Simulation summary

Calculations on Sc4Ag2ZnIn [R-3m, #166] with DFT-r2SCAN yield a 3d-projected electron count per Sc site in the occupied bands of 1.9, an occupied Sc 3d band center relative to the Fermi level of -1.64 eV, a 4d-projected electron count per Ag site in the occupied bands of 9.7, an occupied Ag 4d band center relative to the Fermi level of -5.27 eV, a 3d-projected electron count per Zn site in the occupied bands of 9.9 and an occupied Zn 3d band center relative to the Fermi level of -7.16 eV.
Calculations on FeNi2B [Pnma] with DFT-r2SCAN yield a mean net atomic charge of Fe from Bader analysis of 0.60 e, a mean net atomic charge of Ni from Bader analysis of -0.08 e and a mean net atomic charge of B from Bader analysis of -0.44 e.
With DFT-r2SCAN, we obtain for Bi14O20(SeO4) [P1, #1] an effective mass of holes at 10° to the b-axis of 4.9 m_e, a mh at 19° to the (001) plane normal of 6.2 m_e and a valence-band hole effective mass at an angle of 16° to a of 7.7 m_e.
With DFT-r2SCAN, we obtain for La3TaO7 [Cmmm, #65] a splitting of the top two valence bands of 0.01 eV.
Calculations on Ti2NbO6 [P-31m, #162] with DFT-r2SCAN yield an avg. spin mag. moment per Ti (own + induced) of 0.46 μ_B.
Calculations on Zr(AsO4)F [C2/m, #12] with DFT-r2SCAN yield an electron effective mass along an axis tilted 5 degrees from [10−1] of 1.3 m_e, an electron effective mass along an axis tilted 14 degrees from [101] of 1.9 m_e and an electron effective mass along the b axis of 2.6 m_e.
Calculations on HfNiSi3 [Cmmm, #65] with DFT-r2SCAN yield a Hf 5d partial density of states at the Fermi level per eV per Hf atom of 0.34, a Ni 3d partial density of states at the Fermi level per eV per Ni atom of 0.11 and a Si 3p partial density of states at the Fermi level per eV per Si atom of 0.098.
Calculations on LaNi9Si3 [C2/m, #12] with DFT-r2SCAN yield a La 5d partial density of states at the Fermi level per eV per La atom of 0.33, a La 4f partial density of states at the Fermi level per eV per La atom of 0.045, a Ni 3d partial density of states at the Fermi level per eV per Ni atom of 0.65 and a Si 3p partial density of states at the Fermi level per eV per Si atom of 0.31.
Calculations on Bi2O3 [P-3m1, #164] with DFT-r2SCAN yield a splitting of the top two valence bands of 1.53 eV.
Calculations on LaIrCuGe2 [I-4m2, #119] with DFT-r2SCAN yield a small-sphere absorption in water over the 400–700 nm range of 17 μm²/μm³ and a small-sphere absorption in water over the 700–1350 nm range of 8.7 μm²/μm³.
Calculations on Sc3TaAl8 [R3m] with DFT-r2SCAN yield an average interband dielectric loss factor ε″ over the 800–2500 nm band of 40.
With DFT-r2SCAN, we obtain for YPt2Al3 [C2/m, #12] an Im ε_inter at ħω = 0.5 eV of 112, an Im ε_inter at ħω = 0.75 eV of 59, an Im ε_inter at ħω = 1 eV of 39, an Im ε_inter at ħω = 1.25 eV of 26, an Im ε_inter at ħω = 1.5 eV of 18 and an Im ε_inter at ħω = 2 eV of 11.
With DFT-r2SCAN, we obtain for Zr2CuSb3 [P-4m2, #115] a reflectance at a wavelength of 450 nm of 43 %, a reflectance at a wavelength of 550 nm of 42 %, a reflectance at a wavelength of 633 nm of 46 % and a reflectance at a wavelength of 650 nm of 49 %.
With DFT-r2SCAN, we obtain for BaAcPuO6 [P-31c] an electron DOS effective mass of 9.0 m_e, a NC (300 K) of 6.8e+20 cm^-3, an energy offset of the next same-spin conduction band of 0.00 eV, an energy separation to the opposite-spin conduction band minimum of 0.15 eV, an effective mass (holes) of 3.0 m_e and a m*_DOS,h of 4.6 m_e.
With DFT-r2SCAN, we obtain for Cs2TiO2S [Cmcm] a Ti quadrupolar coupling magnitude of 46.8 MHz, a highest ν_NQR(Ti) of 9.88 MHz, a Vzz at the O nucleus of 1.66 ×10²¹ V/m², an asymmetry parameter η of the O EFG tensor of 0.14, an O quadrupolar coupling magnitude of 1.03 MHz and a highest ν_NQR(O) of 0.307 MHz.
With DFT-r2SCAN, we obtain for Ca3RuGa3 [C2/m, #12] an elastic constant C46 of -1.2 GPa.